* GaN(0001) with 0.75 ML OH + 0.25 ML H2O on the surface Ga atoms, reaction OH* + aniline → NHPh* + H2O, in-plane cell area 1.05 nm²: r2SCAN+rVV10 (remark: not checked against measurements; other bonds change too; the polar slab has an unscreened field; the slab has a lower form) reaction energy (from the separated reactants to the adsorbed products) -0.29 eV, reaction energy (from the separated reactants to the separated products) 0.49 eV, desorption energy of the gaseous product 0.79 eV
* amorphous In2O3, In atom (neighbours O at 2.11, 2.14, 2.14, 2.16 and 2.43 Å; H at 1.89 Å; nearest metal In at 3.23 Å; 1.89 Å from the defect) at interstitial H (charge -1; as H on metal; nearest metals In at 1.9 Å, In at 1.9 Å, In at 2.6 Å, In at 2.6 Å and In at 3.8 Å): HSE06 ΔSCF on r2SCAN geometries (remark: not checked against measurements; a learned potential made the glass; usually not the lowest form at this charge; without the cell's charged background, about 0.2 eV higher per unit of positive charge) core-level In 3d binding-energy shift (relative to its element's mean in the defect-free film) -0.29 eV
* gas-phase dissociative ionization e⁻ + Si(OMe)2(OtBu) → Si(OMe)(OtBu)⁺ + OCH3 + 2 e⁻: r2SCAN-D4//ωB97X-D3(BJ) (remark: not checked against measurements) thermochemical threshold energy at 0 K 10.82 eV
* W (110), bare, HfCl4 adsorbed on a full inhibitor layer of pyridine (bound by pyridine → C5H4N* + ½ H2; 4.7 per nm²), less one molecule per cell,, in-plane cell area 1.48 nm²: optB88-vdW//r2SCAN+rVV10 (remark: not checked against measurements; the inhibitors move aside, over an unknown barrier) molecular adsorption energy (negative if bound) -2.18 eV
* Pca2₁ ZrO2 with Ca on 3.12% and Mo on 3.12% of the cation sites, zero stress, one Zr30CaMoO64 SQS supercell, coherent switching path through the t-phase: r2SCAN+rVV10 (remark: not checked against measurements) switching barrier 28.1 meV per formula unit, energy of the reversed state relative to the start, with the dopants left in place -4.3 meV per formula unit, spontaneous polarization (half the charge switched along c) 52.6 μC/cm²
* Mo (110), bare, dicarbonyl(methylcyclopentadienyl)(nitrosyl)molybdenum adsorbed on a full inhibitor layer of acetic acid (bound by AcOH → C2H3O* + O* + ½ H2; 3.9 per nm²), 1.54 nm² supercell, gas pressure 10 Pa: transition-state theory on r2SCAN+rVV10 (remark: not checked against measurements; with estimated vibrations) log10 of the equilibrium fractional coverage by the intact molecule, ignoring reactions (250 °C) -7.2
* (3-aminopropyl)triethoxysilane adsorbed on hydroxylated monoclinic ZrO2(-111), with 4.5 bridging OH per nm², coverage 0.75 per nm², intact: RPBE-D3//r2SCAN+rVV10 (remark: not checked against measurements; a bond of the surface opens) adsorption energy (negative if bound) -2.06 eV
* a free-standing (101) film of 6 cation layers cut from tetragonal (P42/nmc) Hf0.5Zr0.5O2, indexed on a 3.6 × 3.6 × 5.2 Å cell, Hf and Zr in alternate planes, with 2 H2O taken up on each face per 45 Å² cell: r2SCAN on r2SCAN+rVV10 geometries (remark: the same calculation in r2SCAN+rVV10 missed its lab check) surface energy (mean of both faces, relative to the crystal and free H2O at 0 K) 0.27 J/m², energy change from the bare film (per H2O taken up, negative if favorable) -1.419 eV
* gas-phase reaction WCl3(OiPr)3 → WCl3(OiPr)2 + OiPr: ωB97M-V//PBE0-D3(BJ) (remark: not checked against measurements) bond dissociation enthalpy at 298 K 281.6 kJ/mol, Gibbs energy of reaction at 298 K and 1 bar 220 kJ/mol, Gibbs energy of reaction at 500 K and 1 bar 176 kJ/mol, Gibbs energy of reaction at 700 K and 1 bar 133 kJ/mol
* atomic N adsorbed on hydroxylated hexagonal La2O3(0001), with 10.0 OH per nm², coverage 0.83 per nm²: r2SCAN+rVV10 (remark: one of several forms of this termination; the surface is metastable, as it has a lower form; a bond of the surface opens) deformation energy of the surface 1.43 eV, interaction energy of the deformed adsorbate and surface -3.37 eV, nonlocal dispersion term of the adsorption energy -0.09 eV, zero-point energy change on adsorption 0.09 eV, highest harmonic wavenumber of the adsorbate 1175 cm-1
* amorphous mixed oxide of indium, gallium and zinc in the atomic proportions 4:2:3, Zn atom (bonded to 4 O; 3.79 Å from the defect) at interstitial H (charge +1; as a hydroxyl; nearest metals Zn at 2.4 Å, Zn at 2.5 Å, Zn at 2.6 Å, In at 2.8 Å and In at 3.6 Å): r²SCAN (remark: not checked against measurements; a learned potential made the glass; includes a lasting rearrangement of the glass; without the cell's charged background, about 0.2 eV higher per unit of positive charge; with the core hole its sign may differ) initial-state Zn 1s binding-energy shift (relative to its element's mean in the defect-free film) 0.19 eV, initial-state Zn 1s binding-energy shift (relative to the same atom without the defect) -0.12 eV
* amorphous HfO2 surface with an OH density of 6.7 nm⁻², reaction Hf(NEtMe)4 → HfC12H32N4(H)* (in which the surface's O-H bond parts, with what it took from the surface in brackets; Hf(NEtMe)4 = tetrakis(ethylmethylamido)hafnium) at a full inhibitor layer of trimethoxy(propyl)silane (bound by Si(nPr)(OMe)3 + H* → SiC5H13O2* + CH4O; 2.5 per nm²), 1.19 nm² supercell, gas pressure 10 Pa: transition-state theory on rev-vdW-DF2//r2SCAN+rVV10 (remark: not checked against measurements; an unconfirmed saddle; one patch of a glass that a learned potential made; other bonds change too; with estimated vibrations) log10 of the reverse rate constant in s⁻¹ (250 °C) 2.3